Simulation summary

With HSE06, we obtain for an O vacancy with added 2 F near the interface of amorphous SiO2 on amorphous InGaZnO4 (0.7 Å into the amorphous InGaZnO4 from interface 2) (remark: one site in one model; a lower structure may be missing; not checked against measurements) a binding energy (positive if bound) relative to 2 separate atoms of interstitial F 3.8 Å into the amorphous SiO2 (Fermi level at mid-gap of amorphous InGaZnO4) of 3.68 eV and a binding energy (positive if bound) relative to 2 separate atoms of interstitial F 3.8 Å into the amorphous SiO2 (Fermi level at the CBM of amorphous InGaZnO4) of 3.68 eV.